When PtPd3 in Cmmm is calculated with DFT-PBEsol (remark: without LO-TO splitting), the highest optical phonon frequency at Γ is 236 cm-1.
When C2 Ge2 Pb3 Sn1 in Pmm2 ((001) in-plane biaxial strain of -1.6%) is calculated with DFT-PBEsol (remark: without LO-TO splitting), the highest optical phonon frequency at Γ is 488 cm-1.
When Ga2 Sn1 Te1 in I-42d is calculated with GAM (remark: without LO-TO splitting), the highest optical phonon frequency at Γ is 212 cm-1.
When Au1 Cu4 Zr1 in P6/mmm is calculated with DFT-r2SCAN (remark: without LO-TO splitting), the highest optical phonon frequency at Γ is 231 cm-1.
We ran DFT-PBEsol on Cd1 Hg5 Se2 Te4 in Cm (pressure: 2 GPa) (remark: without LO-TO splitting) and found that its highest optical phonon frequency at Γ is 177 cm-1.
When Al1 Ni2 Sc1 in P4/mmm is calculated with DFT-PBEsol (remark: without LO-TO splitting), the highest optical phonon frequency at Γ is 327 cm-1.
When Au1 Cu2 Zn1 in I-4m2 is calculated with MACE-MPA-0 (machine-learned potential) (remark: without LO-TO splitting), the highest optical phonon frequency at Γ is 186 cm-1.
When ordered CuAlSe0.5S0.5Te in C2 (uniaxially strained by +3% along [010], zero transverse strain) is calculated with DFT-r2SCAN (remark: without LO-TO splitting), the highest optical phonon frequency at Γ is 369 cm-1.
We ran DFT-r2SCAN on In1 N1 Zr2 in R-3m (in the Ti2InN lattice) (remark: without LO-TO splitting) and found that its highest optical phonon frequency at Γ is 645 cm-1.
When Ca1 Co1 Ga1 La1 in F-43m is calculated with DFT-HSE06 (remark: not the ground state; without LO-TO splitting), the highest optical phonon frequency at Γ is 181 cm-1.
When Ag3 K1 Se4 Zr1 in P-43m (under uniaxial strain of -0.8% in the [110] direction) is calculated with PET-OMat-S (machine-learned potential) (remark: without LO-TO splitting), the highest optical phonon frequency at Γ is 274 cm-1.
We ran DFT-PBEsol on Cd1 Se3 Zn2 in P3m1 (pressure: 3 GPa) (remark: without LO-TO splitting) and found that its highest optical phonon frequency at Γ is 242 cm-1.